Task: estimate the r2SCAN+rVV10 with independent particles and HSE06's gap, at 589 nm result for Ag4I3Br in Pm-3m (gap: HSE06, wavelength: 589, thickness: 500).
Answer: refractive index at 589 nm (for photon energies below the direct gap) 2.60 and Δn at 589 nm (for hν < direct E_g) 0.000

Task: estimate the r2SCAN with independent particles and HSE06's gap, at 589 nm result for NaZn3GaO5 in P1 (gap: HSE06, wavelength: 589, thickness: 500).
Answer: refractive index at 589 nm (for photon energies below the direct gap) 1.89 and Δn at 589 nm (for hν < direct E_g) 0.005

Q: What does r2SCAN with independent particles and HSE06's gap, at 589 nm give for triclinic LiBrO3·H2O in P1, No. 1 (gap: HSE06, wavelength: 589, thickness: 500)?
A: The refractive index at 589 nm (for photon energies below the direct gap) is 1.75 and the Δn at 589 nm (for hν < direct E_g) is 0.285.

Task: estimate the r2SCAN with independent particles and HSE06's gap, at 589 nm result for monoclinic WB2O6 in Cm, No. 8 (gap: HSE06, wavelength: 589, thickness: 500).
Answer: refractive index at 589 nm (for photon energies below the direct gap) 1.80 and Δn at 589 nm (for hν < direct E_g) 0.136